DFT results

Hf3STe3Se2 (P1) | optB88-vdW (remark: doubtful: it includes the strain energy of another functional's geometry) | ΔE<sub>f</sub> -1.2 eV/atom
tetragonal ZrSn (P4/mmm, No. 123) | BEEF-vdW | ΔE<sub>f</sub> -0.4 eV/atom
SrHfO3 (Cmcm) | LDA (remark: doubtful: it includes the strain energy of another functional's geometry) | ΔE<sub>f</sub> -3.6 eV/atom [experiment: SrHfO3 (Pnma): formation enthalpy -426.26 kcal/mol (298 K)]
tetragonal MgPt<sub>4</sub>PdSb (P4/mmm, No. 123) | PET-OMat-S (machine-learned potential) | ΔE<sub>f</sub> -0.5 eV/atom
tetragonal ordered In<sub>0.5</sub>Al<sub>0.5</sub>Se (I4/mcm, No. 140) | HSE06 | ΔE<sub>f</sub> -0.8 eV/atom
Pt5Se6Te4 (P3m1) | rVV10 | ΔE<sub>f</sub> -0.3 eV/atom
HgZnSe2 (I-42d) | HSE06 | ΔE<sub>f</sub> -0.6 eV/atom
tetragonal CoRh<sub>2</sub>Au (I-4m2, No. 119) | AM05 (remark: doubtful: it includes the strain energy of another functional's geometry) | ΔE<sub>f</sub> 0.2 eV/atom